ωB97M-V//ωB97X-D3(BJ) run on gas-phase DEA reaction BCl3 + e⁻ → BCl2 + Cl⁻ (remark: not checked against measurements) finished: thermochemical threshold energy at 0 K = 1.58 eV
r²SCAN run on amorphous InGaZnO4, O atom (bonded to 2 In and 2 Zn; 3.69 Å from the defect) at an O vacancy (charge 0; the missing O was bonded to 3 In and 1 Zn; nearest metals Zn at 1.6 Å, In at 2.0 Å, In at 2.3 Å, In at 2.5 Å and Zn at 3.0 Å) (remark: not checked against measurements; a learned potential made the glass; with the core hole its sign may differ) finished: initial-state O 1s binding-energy shift (relative to its element's mean in the defect-free film) = 0.04 eV, initial-state O 1s binding-energy shift (relative to the same atom without the defect) = 0.11 eV
rev-vdW-DF2 run on SiH3Cl* dissociation to SiH2Cl* + H* on the CoSi2(110) surface exposing both Co and Si (remark: this method missed its lab check; it probably has a faster way to split; the saddle is mainly another motion than the bond's breaking) finished: activation barrier from the adsorbed reactant = 0.06 eV, energy of the transition state relative to the gas-phase reactant = -0.38 eV
r2SCAN+rVV10 run on freestanding (110)-oriented tetragonal Hf0.5Zr0.5O2 (P42/nmc) thin film with a thickness of 6 cation layers, 1 peroxo-type O adatom(s) per 26 Å² surface cell on each side, layer-by-layer Hf/Zr ordering, indices of the 3.6 × 3.6 × 5.2 Å bulk cell (remark: not checked against measurements; it may have no barrier to the lower form; only metastable) finished: mean bond length of O bound to 2 cations (at the face with the higher vacuum level) = 2.03 Å, mean Bader charge of O bound to 2 cations (at the face with the higher vacuum level) = -1.24 e, mean bond length of O bound to 4 cations (at the face with the higher vacuum level) = 2.24 Å, mean Bader charge of O bound to 4 cations (at the face with the higher vacuum level) = -1.34 e, mean bond length of peroxide O bound to 2 cations (at the face with the higher vacuum level) = 2.22 Å, mean Bader charge of peroxide O bound to 2 cations (at the face with the higher vacuum level) = -0.69 e
RPBE ΔSCF on r2SCAN+rVV10 geometries run on bare (110) face of NiAl, surface Ni atom (bonded to 6 Al and 4 Ni, and to Si of the adsorbate; 0.1 Å below the adsorbate-free surface's top heavy atom) beside intact adsorbed SiH3, 1.08 nm⁻² coverage (remark: its lab check passed, but had no case like this) finished: core-level Ni 2p3/2 binding energy (from the Fermi level, calibrated to one measured line) = 853.10 eV, core-level Ni 2p3/2 binding-energy shift (relative to the substrate's own line) = 0.22 eV
harmonic transition-state theory on optB88-vdW//rev-vdW-DF2 run on cyclo[C(CH2CH3)CH2CH2CH2CH]* ⟶ cyclo[C(CH2CH3)CH2CH2CHCH]* + H* on RuAl(100) with Al termination (remark: the same calculation in rev-vdW-DF2 missed its lab check on barriers) finished: log10 of the forward rate constant in s⁻¹ (200 °C) = 4.8, log10 of the forward rate constant in s⁻¹ (300 °C) = 6.3, log10 of the forward rate constant in s⁻¹ (400 °C) = 7.4, log10 of the backward rate constant in s⁻¹ (300 °C, per site at unit coverages) = 5.9, log10 of the reaction probability per collision from the gas (300 °C) = -2.1
rev-vdW-DF2 run on HCOO* dissociation to CO2* + H* at the (0001) surface of cobalt (remark: this method missed its lab check) finished: activation barrier from the adsorbed reactant = 0.87 eV
LC-ωPBE-D3(BJ)/SMD//B3LYP-D4 run on Si-Si bond-breaking attack of HF2⁻(aq) on the SiH2(SiH3)-SiH3 cluster model of silicon, 3 additional explicit water molecules, 1 M etchant, associative mechanism (remark: this method missed its lab check; rough, as its top isn't a saddle) finished: Gibbs energy barrier at 25 °C (largest rise from the reactants or any minimum reached first) = 128.0 kJ/mol, log10 of the Eyring rate per bond in s⁻¹ (25 °C, 1 mol/L of etchant) = -9.6
RPBE on rescaled r2SCAN geometries run on titanium nitride [Fm-3m], freestanding (111) thin film (t = 1.83 nm), 15 atomic planes, both outermost planes Ti, [1-21] transport at 300 K (remark: not checked against measurements) finished: ballistic conductance per width (Fermi level shifted by -0.2 eV) = 13.7 G₀/nm, ballistic conductance per width (Fermi level shifted by -0.1 eV) = 14.2 G₀/nm, ballistic conductance per width (Fermi level shifted by +0.1 eV) = 15.7 G₀/nm, ballistic conductance per width (Fermi level shifted by +0.2 eV) = 16.3 G₀/nm
r2SCAN on r2SCAN+rVV10 geometries run on clean Mo(110) surface, reacted GaMe3 (split into CH3Ga (on Mo) and 2 × CH3 (on Mo)), 0.89 nm⁻² coverage (remark: other products may be lower) finished: work function with the adsorbate = 4.12 eV
CCSD(T)//ωB97X-D3(BJ) run on gaseous ReMe, name: methylrhenium finished: vertical ionization energy = 7.09 eV
ωB97M-V//ωB97X-D3(BJ) run on the gas-phase dissociation BH(NEtMe)⁺ → BH⁺ + NEtMe (remark: not checked against measurements) finished: dissociation energy at 0 K = 8.20 eV
r²SCAN run on Cu at the coincidence interface of Rh(111) with O-terminated α-quartz SiO2(0001), substituting on the most compressed Rh site, one solute atom per 0.81 nm², matched at 13:4 surface cells, rotated by 13.9°, SiO2 strained by -1.5% and -1.5% (remark: not checked against measurements; an idealized interface, with no sites tried inside the SiO2) finished: segregation energy from a substitutional site in bulk Rh (negative if bound) = -0.24 eV
HSE06 on r2SCAN+rVV10 geometries run on 180° ferroelectric domain wall parallel to (010) in the polar orthorhombic (Pca2_1) phase of ZrO2, with the tetragonal pattern reversed and the polar layers shifted by half a cell, strained across the polar axis by 0% along a and +1.5% along b (remark: not checked against measurements) finished: computed band gap (of a single domain, on the supercell's k-mesh) = 5.52 eV, computed band gap (with the walls, on the supercell's k-mesh) = 4.97 eV, valence band edge relative to a single domain's = 0.35 eV, conduction band edge relative to a single domain's = -0.20 eV
harmonic transition-state theory on rev-vdW-DF2 run on reaction cyclo[CH2CH2CH2CH2CH]* → cyclo[CH2CH2CH2CHCH]* + H* on Ni/Si-terminated NiSi(010) (axes b < a < c) (remark: this method missed its lab check on barriers) finished: log10 of the forward rate constant in s⁻¹ (200 °C) = 3.2, log10 of the forward rate constant in s⁻¹ (300 °C) = 4.9, log10 of the forward rate constant in s⁻¹ (400 °C) = 6.1, log10 of the backward rate constant in s⁻¹ (300 °C, per site at unit coverages) = 0.6
PBE0-D3(BJ)//ωB97X-D3(BJ) run on gaseous MnO2Cl, name: chlorodioxomanganese (remark: not checked against measurements; the double hybrid and the other functionals disagree; a ground state's spin is unsure) finished: vertical ionization energy = 11.24 eV, adiabatic ionization energy = 11.06 eV, adiabatic electron affinity = 3.46 eV